Calculated properties

[PW6B95-D3(BJ)//ωB97X-D3(BJ)] abstraction SiCl(CH₃)₃(g) + CH₃(g) → SiCl(CH₂)(CH₃)₂(g) + CH₄(g): molar reaction enthalpy ΔrH at T = 298 K = -15.6 kJ/mol
[PW6B95-D3(BJ)//ωB97X-D3(BJ)] formation of RhHBrCl(PF₃) from RhCl(PF₃) and HBr by gas-phase oxidative addition (remark: the same calculation in ωB97M-V missed its lab check on transition metals' reaction enthalpies): molar reaction enthalpy ΔrH at T = 298 K = -136.4 kJ/mol
[PW6B95-D3(BJ)//ωB97X-D3(BJ)] gas-phase abstraction TaH3Cp2 + Cl → TaH2Cp2 + HCl (remark: the same calculation in ωB97M-V missed its lab check on transition metals' reaction enthalpies; strong spin-orbit coupling is left out): molar reaction enthalpy ΔrH at T = 298 K = -165.6 kJ/mol
[PW6B95-D3(BJ)//ωB97X-D3(BJ)] gas-phase ligand exchange Pt(MeCp)(CH3)3 + Al(C2H5)3 → Pt(C2H5)(MeCp)(CH3)2 + Al(C2H5)2(CH3) (remark: not checked against measurements): molar reaction enthalpy ΔrH at T = 298 K = -18.5 kJ/mol
[PW6B95-D3(BJ)//ωB97X-D3(BJ)] gas-phase ligand exchange Al(CH3)2Cl + Si(CH3)3(N(CH3)2) → Al(N(CH3)2)(CH3)2 + SiCl(CH3)3 (remark: not checked against measurements): molar reaction enthalpy ΔrH at T = 298 K = 16.5 kJ/mol
[r²SCAN-D4//ωB97X-D3(BJ)] vapor-phase conversion of ReF₆ and TiCl₄ into ReClF₅ and TiCl₃F by exchange of ligands (remark: not checked against measurements; strong spin-orbit coupling is left out): molar reaction enthalpy ΔrH at T = 298 K = -17.9 kJ/mol
[r²SCAN-D4//ωB97X-D3(BJ)] vapor-phase conversion of AlH(CH₃)₂ and GeH₄ into AlH₂(CH₃) and GeH₃CH₃ by exchange of ligands (remark: not checked against measurements): molar reaction enthalpy ΔrH at T = 298 K = 19.8 kJ/mol
[PW6B95-D3(BJ)//ωB97X-D3(BJ)] the gas-phase ligand exchange WH3Br2 + BH3 → WH4Br + BH2Br (remark: not checked against measurements; strong spin-orbit coupling is left out): molar reaction enthalpy ΔrH at T = 298 K = 71.5 kJ/mol
[CCSD(T)//ωB97X-D3(BJ)] gas-phase reaction WO(NH₂)₃F + NH₃ → WO(NH₂)₄ + HF (remark: the same calculation in ωB97M-V missed its lab check on transition metals' reaction enthalpies): molar reaction enthalpy ΔrH at T = 298 K = 108.9 kJ/mol
[CCSD(T)//PBE0-D3(BJ)] gas-phase reaction HfI3 → HfI2 + I (remark: not checked against measurements): enthalpy change for the reaction at 298 K = 346.7 kJ/mol
[PW6B95-D3(BJ)//ωB97X-D3(BJ)] formation of Ru(CH₂CHCHCH₂)(SiH₂Cl)Cl(CO)₂ from Ru(CH₂CHCHCH₂)(CO)₂ and SiH₂Cl₂ by gas-phase oxidative addition (remark: the same calculation in ωB97M-V missed its lab check on transition metals' reaction enthalpies): molar reaction enthalpy ΔrH at T = 298 K = -57.2 kJ/mol
[PW6B95-D3(BJ)//ωB97X-D3(BJ)] gas-phase reaction Si(NH₂)(OCH₃)₃ + NH₃ → Si(NH₂)₂(OCH₃)₂ + CH₃OH: molar reaction enthalpy ΔrH at T = 298 K = 44.1 kJ/mol
[PW6B95-D3(BJ)//ωB97X-D3(BJ)] gas-phase protolysis Ir(EtCp)(CO)2 + HCOOH → Ir(HCOO)(CO)2 + EtCpH, EtCpH: 1-ethylcyclopentadiene (remark: the same calculation in ωB97M-V missed its lab check on transition metals' reaction enthalpies): molar reaction enthalpy ΔrH at T = 298 K = 69.7 kJ/mol
[ωB97M-V//ωB97X-D3(BJ)] gas-phase abstraction W((CH3)3CN)2(N(CH3)2)2 + CH3 → W(CH3C(CH2)(CH3)N)((CH3)3CN)(N(CH3)2)2 + CH4 (remark: this method missed its lab check on transition metals' reaction enthalpies): molar reaction enthalpy ΔrH at T = 298 K = -8.3 kJ/mol, ΔG_rxn (100 °C, 1 bar) = -11.2 kJ/mol, ΔG_rxn (200 °C, 1 bar) = -12.0 kJ/mol, ΔG_rxn (300 °C, 1 bar) = -12.7 kJ/mol, ΔG_rxn (400 °C, 1 bar) = -13.3 kJ/mol
[PW6B95-D3(BJ)//ωB97X-D3(BJ)] abstraction Nb(CH₃O)₅(g) + NH₂(g) → Nb(CH₃O)₄(HCHO)(g) + NH₃(g) (remark: the same calculation in ωB97M-V missed its lab check on transition metals' reaction enthalpies): molar reaction enthalpy ΔrH at T = 298 K = -65.9 kJ/mol
[PW6B95-D3(BJ)//ωB97X-D3(BJ)] gas-phase oxygen transfer TaHCp2 + N2O → TaH(O)Cp2 + N2 (remark: the same calculation in ωB97M-V missed its lab check on transition metals' reaction enthalpies; strong spin-orbit coupling is left out): molar reaction enthalpy ΔrH at T = 298 K = -454.6 kJ/mol
[CCSD(T)//ωB97X-D3(BJ)] gas-phase reaction RhCl₃ + PH₃ → Rh(PH₂)Cl₂ + HCl (remark: the same calculation in ωB97M-V missed its lab check on transition metals' reaction enthalpies; a ground state's spin is unsure; a large T1 diagnostic): molar reaction enthalpy ΔrH at T = 298 K = -78.5 kJ/mol
[ωB97M-V//ωB97X-D3(BJ)] WBr₅ + SiHCl₃ → W(SiCl₃)Br₄ + HBr (silylation, gas phase) (remark: not checked against measurements; strong spin-orbit coupling is left out): molar reaction enthalpy ΔrH at T = 298 K = 69.6 kJ/mol, ΔG_rxn (100 °C, 1 bar) = 78.2 kJ/mol, ΔG_rxn (200 °C, 1 bar) = 81.3 kJ/mol, ΔG_rxn (300 °C, 1 bar) = 84.5 kJ/mol, ΔG_rxn (400 °C, 1 bar) = 87.6 kJ/mol
[ωB97M-V//ωB97X-D3(BJ)] the gas-phase silylation Mo(N(CH3)2)4 + SiH2Cl2 → Mo(N(CH3)2)3(SiHCl2) + HN(CH3)2 (remark: not checked against measurements): molar reaction enthalpy ΔrH at T = 298 K = 27.5 kJ/mol, ΔG_rxn (100 °C, 1 bar) = 18.4 kJ/mol, ΔG_rxn (200 °C, 1 bar) = 16.6 kJ/mol, ΔG_rxn (300 °C, 1 bar) = 14.9 kJ/mol, ΔG_rxn (400 °C, 1 bar) = 13.4 kJ/mol
[PBE0-D3(BJ)//ωB97X-D3(BJ)] gas-phase ligand exchange Co(tmeda)Cl2 + Al(CH3)3 → Co(tmeda)(CH3)Cl + Al(CH3)2Cl, tmeda: tetramethylethylenediamine (remark: not checked against measurements): molar reaction enthalpy ΔrH at T = 298 K = 31.0 kJ/mol
[PW6B95-D3(BJ)//ωB97X-D3(BJ)] gas-phase reaction Pt(CH₃)₂(CO)₂ + CH₃CH₂OH → Pt(CH₃CH₂O)(CH₃)(CO)₂ + CH₄ (remark: the same calculation in ωB97M-V missed its lab check on transition metals' reaction enthalpies): molar reaction enthalpy ΔrH at T = 298 K = -20.1 kJ/mol
[PW6B95-D3(BJ)//ωB97X-D3(BJ)] the gas-phase ligand exchange MoH(O)2Cl + SiH4 → MoH2(O)2 + SiH3Cl (remark: not checked against measurements): molar reaction enthalpy ΔrH at T = 298 K = 66.7 kJ/mol
[PW6B95-D3(BJ)//ωB97X-D3(BJ)] gas-phase oxidative addition WCp2 + HBr → WHCp2Br (remark: the same calculation in ωB97M-V missed its lab check on transition metals' reaction enthalpies; strong spin-orbit coupling is left out): molar reaction enthalpy ΔrH at T = 298 K = -244.5 kJ/mol
[PBE0-D3(BJ)//ωB97X-D3(BJ)] the gas-phase protolysis BF(CH3)2 + HF → BF2CH3 + CH4: molar reaction enthalpy ΔrH at T = 298 K = -146.5 kJ/mol